Calculated properties

crystal & symmetry & theory & E_form [eV per atom] \\
\hline
RhNiY₂ & P2₁/m & DFT-r2SCAN & -0.61 \\
ZnPd₂ & I4/mmm & DFT-r2SCAN & -0.47 \\
BN₂S₂OF₇ & P2₁/m & r2SCAN+rVV10 & -1.55 \\
AlAuPd₅ & P4/mmm & DFT-r2SCAN & -0.34 \\
half-Heusler PdYbSb & - & DFT-r2SCAN & -1.04 \\
SnBaAsO & P6₃mc & r2SCAN+rVV10 & -1.48 \\
Sr2IrZn7 & P-4m2 & DFT-r2SCAN & -0.24 \\
MoV₄Ti & P2₁/m & DFT-r2SCAN & -0.05 \\
La₃N₂ & R-3m & r2SCAN+rVV10 & -1.29 \\
La₆Si₂SbTe₃ & C2/m & r2SCAN+rVV10 & -1.50 \\
InCuCsCl₆ & C2 & r2SCAN+rVV10 & -1.44 \\
CuCdZnF6 & C2/c & r2SCAN+U & -2.30 \\
NaLi4Pa3Se8 & R-3m & DFT-r2SCAN & -1.53 \\
Sn₃Ir₄La₂Sb & P-4m2 & DFT-r2SCAN & -0.70 \\
CaPdZnGe2 & I-4m2 & DFT-r2SCAN & -0.58 \\
FeRb₂P₂O₆ & C2/m & r2SCAN+U & -2.27 \\
ZnRhSrSi₂ & I-4m2 & DFT-r2SCAN & -0.57 \\
C38H32As2 & C2 & r2SCAN+rVV10 & 0.04 \\
Mo₂Ag₃O₈ & Cmce & DFT-r2SCAN & -1.35 \\
ordered Hf₀.₅Zr₀.₅Zn & P4/mmm & DFT-r2SCAN & -0.28 \\
Mo₅Cs₂O₁₆ & C2/c & DFT-r2SCAN & -2.17 \\
Al₆TiSc & P-6m2 & DFT-r2SCAN & -0.38 \\
Ba5(O2)(PO4)3 & P63/m & DFT-r2SCAN & -2.94 \\
Ni₂Mg₄La & P4₂/mnm & DFT-r2SCAN & -0.13 \\
Zn₁₁Eu & I4₁/amd & DFT-r2SCAN & -0.23 \\
V12RhSi3 & Pmmm & DFT-r2SCAN & -0.47 \\
IrK₂CsO₂ & Pnnm & r2SCAN+rVV10 & -1.06 \\
CuLaSrTe₂Se & Cmcm & r2SCAN+rVV10 & -1.57 \\
GaNbSc & P4/nmm & DFT-r2SCAN & -0.49 \\
GaCdBO₄ & I-4 & DFT-r2SCAN & -2.06 \\
W₂Ra₄Na₂O₁₁ & Amm2 & DFT-r2SCAN & -2.71 \\
BiAuSrBa & F-43m & r2SCAN+rVV10 & -0.99 \\